Q: What does HSE06 on r2SCAN geometries give for an O atom (bonded to 2 In, 1 Ga and 1 Zn; 3.57 Å from the defect) at interstitial H (charge +1; as a hydroxyl; nearest metals Ga at 2.4 Å, Ga at 2.7 Å, Zn at 2.7 Å, Ga at 2.8 Å and Ga at 3.2 Å) in InGaZnO4 (amorphous) (remark: such values missed their lab check; a learned potential made the glass; includes a lasting rearrangement of the glass)?
A: The ¹⁷O quadrupolar coupling constant C_Q is -2.96 MHz.